Crystal	Case	Theory	Remark	Result
MoO2Cl2/fluorinated m-HfO2(-111) (18.3 F nm⁻²)	coverage 0.76 × 10¹⁴ cm⁻², molecular state	RPBE-D3//r²SCAN+rVV10	not checked against measurements; the surface is metastable, as it has a lower form; a bond of the surface opens	adsorption energy E_ads (negative = exothermic) -0.65 eV
AlCl3 on the fully Si–H terminated Si(110) surface	coverage 0.80 × 10¹⁴ cm⁻², molecular state	RPBE-D3//r²SCAN+rVV10	not checked against measurements; counts from the monomer, though the vapour can be largely dimers	adsorption energy E_ads (negative = exothermic) -0.62 eV
Zr(NMe2)4 adsorbed on bare rutile TiO2(110)	coverage 0.87 × 10¹⁴ cm⁻², molecular state	rev-vdW-DF2//r²SCAN+rVV10	not checked against measurements; partly dissociated, with a bond stretched by over 18%; the gap nearly closes, so it's sensitive to the cell and method; depends on the slab's thickness; at best metastable, as a reacted form is lower in r2SCAN+rVV10	adsorption energy E_ads (negative = exothermic) -2.27 eV
CH3F on clean Cu(111)	coverage 1.14 × 10¹⁴ cm⁻², molecular state	rev-vdW-DF2	the same calculation in r2SCAN+rVV10 missed its lab check	adsorption energy E_ads (negative = exothermic) -0.19 eV
atomic Cl adsorbed on bare Ir(111)	coverage 0.98 per nm²	RPA@PBEsol//r²SCAN+rVV10	not checked against measurements	adsorption energy E_ads (negative = exothermic) -2.67 eV
MgCp2 adsorbed on bare C54-TiSi2(001)	coverage 0.64 per nm², intact	r²SCAN+rVV10	not checked against measurements; partly dissociated, with a bond stretched by over 18%; the thin slab distorts; the surface is metastable, as it has a lower form	adsorption energy E_ads (negative = exothermic) -1.47 eV
benzene adsorbed on bare α-Al2O3(0001)	coverage 0.73 × 10¹⁴ cm⁻², molecular state	ωB97M-V//r²SCAN+rVV10	-	adsorption energy E_ads (negative = exothermic) -1.05 eV
CNMe adsorbed on α-cristobalite SiO2(101) with 4.9 single silanols per nm²	coverage 0.61 per nm², intact	r²SCAN+rVV10	this method missed its lab check	adsorption energy E_ads (negative = exothermic) -0.68 eV
InMe3 adsorbed on Si0.5Ge0.5(100)-(2×1), with one H on each dimer atom	coverage 0.82 × 10¹⁴ cm⁻², molecular state	HSE06-D3//r²SCAN+rVV10	not checked against measurements; one random arrangement of the alloy; at best metastable, as a reacted form is lower in r2SCAN+rVV10	adsorption energy E_ads (negative = exothermic) -0.67 eV
CH2CHCCH adsorbed on Al-terminated θ-CuAl2(001)	-	RPBE//rev-vdW-DF2	the same calculation in rev-vdW-DF2 missed its lab check	E_ads (negative if bound) -1.81 eV; E_form using CH4 gas and H2 gas as references 5.31 eV
C2H2 on Ru(10-15)	-	optB88-vdW//rev-vdW-DF2	the same calculation in rev-vdW-DF2 missed its lab check	E_ads (negative if bound) -3.09 eV; E_form using CH4 gas and H2 gas as references 1.34 eV
AlCl3 + bare rutile GeO2(110) system	coverage 0.93 × 10¹⁴ cm⁻², molecular state	rev-vdW-DF2//r²SCAN+rVV10	not checked against measurements; depends on the slab's thickness; counts from the monomer, though the vapour can be largely dimers	adsorption energy E_ads (negative = exothermic) -2.29 eV
Ga(NMe2)3 adsorbed on hydroxylated β-Ga2O3(010), with 5.8 terminal OH and 5.8 bridging OH per nm²	coverage 0.73 × 10¹⁴ cm⁻², molecular state	RPBE-D3//r²SCAN+rVV10	not checked against measurements; counts from the monomer, though the vapour can be largely dimers; at best metastable, as a reacted form is lower in r2SCAN+rVV10	adsorption energy E_ads (negative = exothermic) -1.58 eV
Si2Cl6* on CoSi2(111) (Si-terminated) with 2.7 Co per nm² pre-adsorbed	slab area 1.12 × 10⁻¹⁴ cm² per cell	r²SCAN+rVV10//rev-vdW-DF2	the same calculation in rev-vdW-DF2 missed its lab check on clean surfaces; may include the slab's own magnetism	E_ads (negative if bound) -0.86 eV
Cl atom adsorbed on Mo(110) at a C precoverage of 5.3 nm⁻²	slab area 1.12 × 10⁻¹⁴ cm² per cell	optB88-vdW//rev-vdW-DF2	the same calculation in rev-vdW-DF2 missed its lab check on clean surfaces; the surface itself rearranges; the layer has a lower arrangement that the search missed	E_ads (negative if bound) -4.37 eV; shift in adsorption energy vs. the clean surface (positive if weaker) 0.00 eV
NH3 on O-precovered Rh(111) (9.9 O/nm²)	slab area 1.01 × 10⁻¹⁴ cm² per cell	optB88-vdW//rev-vdW-DF2	the same calculation in rev-vdW-DF2 missed its lab check on clean surfaces; the layer rearranges into a higher form than its reference, and a lower one may exist; the search may have missed a lower arrangement of the layer	E_ads (negative if bound) -1.21 eV; shift in adsorption energy vs. the clean surface (positive if weaker) -0.08 eV
GeH4 + bare rutile SnO2(110) system	coverage 0.78 × 10¹⁴ cm⁻², molecular state	r²SCAN+rVV10	not checked against measurements; depends on the slab's thickness; at best metastable, as a reacted form is lower in r2SCAN+rVV10	adsorption energy E_ads (negative = exothermic) -0.66 eV
CH2CO on Pt(111)	-	optB88-vdW//rev-vdW-DF2	the same calculation in rev-vdW-DF2 missed its lab check	E_ads (negative if bound) -1.83 eV; formation energy (gas-phase references: CH4, H2O, H2) 1.95 eV
H2S adsorbed on hydroxylated monoclinic ZrO2(-111), with 4.5 bridging OH per nm²	coverage 0.75 per nm², intact	RPBE-D3//r²SCAN+rVV10	not checked against measurements; at best metastable, as a reacted form is lower in r2SCAN+rVV10	adsorption energy E_ads (negative = exothermic) -0.61 eV